LuYAl2O6 in Imm2 | LDA | hole conductivity effective mass (directional harmonic mean): 1.025 m_0
ordered In0.75Ga0.25Sb in P-43m | PBE | D_calc: 5.368 g/cm3 | average nearest-neighbor distance ⟨d_NN⟩: 2.780 Å | cell parameter a: 6.533 Å | mean bond length between the Sb site and its 4 nearest neighbours: 2.830 Å
HfSiC2 in P3m1, -1.5% biaxial strain in the (11-20) plane | HSE06 | calculated band-gap energy: 1.54 eV
tetragonal BaTiO3 in P4mm, +0.5% biaxial strain in the (100) plane | GW (G0W0@PBE) | calculated band-gap energy: 3.37 eV; vs expt.: unstrained BaTiO3 (tetragonal, P4mm): band gap = 3.3 eV
NbSe2, 2D form, in-plane ε_xx = ε_yy = +1.2% | PBE | min. optical phonon freq. at Γ (imag. as negative): 121.6 cm-1
Hf3ZrS6Se2 in Pm | PET-MAD-S 1.6+D3(BJ) (machine-learned potential) (remark: without LO-TO splitting) | highest phonon wavenumber at q = 0 (without LO–TO splitting): 325 cm-1
Li3OCl in Pm-3m, +2.25% isotropic strain within the (111) plane | PBEsol | cell parameter a: 3.888 Å | D_calc: 2.043 g/cm3 | average nearest-neighbor distance ⟨d_NN⟩: 2.099 Å | minimum distance from O to its nearest neighbors: 1.944 Å | largest O–ligand distance in the first coordination shell: 1.944 Å | strain along the (111) plane normal: -0.879 %; vs expt.: unstrained Li3OCl (antiperovskite, Pm-3m): a = 3.91 Å
WMoTe4, sheet, +1.2% biaxial strain in its plane | PBE (remark: doubtful) | density of states within about 0.2 eV of the Fermi energy: 0.173 states/eV per atom
MgO in Fm-3m | GW (G0W0@PBEsol) | calculated E_g^dir: 7.236 eV; vs expt.: band gap = 7.8 eV (rock-salt, approximate)
YSc2N3 in C2/m | PBE | min. optical phonon freq. at Γ (imag. as negative): 145.8 cm-1
MgNd6MnCo in Immm | PBE | atomic volume: 28.6 Å^3/atom
Ti3CN2 in P-3m1, -0.8% biaxial strain in the (0001) plane | MACE-MPA-0 (machine-learned potential) | energy relative to the unstrained structure: 2.227 meV atom⁻¹ | mean in-plane normal stress in the tension-positive convention: -4.633 GPa
ordered Hg0.5Zn0.5S in Cm, +1.5% isotropic strain within the (010) plane | PBEsol | energy relative to the unstrained structure: 3.093 meV atom⁻¹ | mean in-plane normal stress in the tension-positive convention: 1.565 GPa
In3NSb2 in Immm, under 4.5 GPa | PBE+D3(BJ) | calculated band-gap energy: 0.00 eV
ZnSiN2 in P-6m2 | PW91 | atomic volume: 11.9 Å^3/atom
HgMg3S3Se in P3m1 | PBEsol (remark: doubtful) | total (electronic + ionic) dielectric constant: 9.3
CdZnW2O8 in P2 | HSE06 | calculated E_g^dir: 4.420 eV
ZnGeO3 in Ibam | MACE-MPA-0 (machine-learned potential) | atomic volume: 14.6 Å^3/atom
rock-salt SnS in Fm-3m | PBEsol | isotropic aggregate V_P: 4.482 km/s | polycrystalline shear wave velocity: 2.513 km/s | elastic Debye temperature θ_D: 290.1 K; vs expt.: SnS (Pnma): longitudinal speed of sound = 3715 m/s, or 3.715 km/s (ultrasonic pulse echo), transverse speed of sound = 1701 m/s (ultrasonic pulse echo); SnS (orthorhombic, Pnma): Debye temperature = 270 K (80 K)
MnS2 in Pnnm, +3% isotropic strain within the (001) plane | RPBE | net spin moment: 0.00 μ_B/atom
Hf2Ta2TiSe10 in P3m1 | vdW-DF-cx | atomic volume: 22.8 Å^3/atom
GaPSe4 in I-4, -3.6% biaxial strain in the (001) plane | PBE | cell parameter a: 5.756 Å | c-axis length: 9.726 Å | D_calc: 4.293 g/cm3 | average nearest-neighbor distance ⟨d_NN⟩: 2.277 Å | minimum distance from Se to its nearest neighbors: 2.240 Å | largest Se–ligand distance in the first coordination shell: 2.460 Å
Ruddlesden-Popper Sr2SnO4 in I4/mmm, +1.6% biaxial strain in the (110) plane, other dimensions held | mBJ (remark: doubtful) | hole conductivity effective mass (directional harmonic mean): 1.797 m_0
CoBC in P-6m2 | PET-OMat-S (machine-learned potential) | E_form: 0.28 eV/atom
In5ScN6 in Pmm2 | PBE (remark: without LO-TO splitting) | highest phonon wavenumber at q = 0 (without LO–TO splitting): 584 cm-1
AgFe4V3O12 in C2/m | PBE+U | E_form: -1.74 eV/atom
TiVO4 in Cmmm, ε_[001] = -1%, uniaxial | PBEsol | cell parameter a: 6.461 Å | b-axis length: 6.522 Å | c-axis length: 2.846 Å | D_calc: 4.509 g/cm3 | average nearest-neighbor distance ⟨d_NN⟩: 1.912 Å | minimum distance from V to its nearest neighbors: 1.902 Å
ordered Hg0.2Zn0.8S in R3m, +1% [1-100] uniaxial strain, lateral dimensions fixed | MACE-MPA-0 (machine-learned potential) | energy relative to the unstrained structure: 0.696 meV atom⁻¹ | σ (uniaxial, tension positive): 1.030 GPa
cubic NiO, biaxially strained by -3% in the (110) plane, cell otherwise fixed | PBE | density of states within about 0.2 eV of the Fermi energy: 0.651 states/eV per atom | average v_F: 3.356 10⁵ m/s | spin polarisation in the vicinity of the Fermi level: -1.01 % | largest atomic spin magnetic moment: 1.317 μ_B | energy relative to the unstrained structure: 21.47 meV atom⁻¹ | mean in-plane normal stress in the tension-positive convention: -12.66 GPa; vs expt.: unstrained NiO (Fm-3m): ordered moment = 1.81 μB (for Ni, neutron diffraction)
InAl2NP2 in P3m1 | PET-MAD-S 1.6+D3(BJ) (machine-learned potential) (remark: without LO-TO splitting) | highest phonon wavenumber at q = 0 (without LO–TO splitting): 559 cm-1
ZnSnPAs in P3m1 | HSE06 | calculated E_g^dir: 0.569 eV
GaAl2N3 in P3m1, +3% biaxial strain in the (0001) plane | CHGNet 0.3.0 (machine-learned potential) | energy relative to the unstrained structure: 19.70 meV atom⁻¹ | mean in-plane normal stress in the tension-positive convention: 9.269 GPa